First-principles data

Task: estimate the hybrid DFT (HSE06) result for a barium substitutional on hafnium (Ba_Hf) in ordered Hf₀.₅Zr₀.₅O₂ (space group P2₁) (ordered phase of the alloy) (remark: this charge state isn't settled).
Answer: d_min(Ba–O), q = +4 2.43 Å, Ba off-site displacement, q = +4 0.59 Å, d_min(Ba–O), q = +1 2.45 Å, Ba off-site displacement, q = +1 0.41 Å, d_min(Ba–O), q = 0 2.44 Å and Ba off-site displacement, q = 0 0.46 Å

Q: What does hybrid DFT (HSE06) give for a barium substitutional on yttrium (Ba_Y) in YAG (Al₅Y₃O₁₂) (space group Ia3̄d)?
A: The d_min(Ba–O), q = +1 is 2.46 Å, the Ba off-site displacement, q = +1 is 0.03 Å, the d_min(Ba–O), q = 0 is 2.44 Å, the Ba off-site displacement, q = 0 is 0.05 Å, the d_min(Ba–O), q = -1 is 2.52 Å and the Ba off-site displacement, q = -1 is 0.00 Å.